DFT results

At the CHGNet 0.3.0+D3(BJ) (machine-learned potential) level, Cd3Hg2Se5 (I-4m2) shows an atomic volume of 29 Å³ per atom. At the CHGNet 0.3.0 (machine-learned potential) level, palladium dioxide (No. 141) (-0.5% uniaxial strain along [001]) shows an atomic volume of 13 Å³ per atom.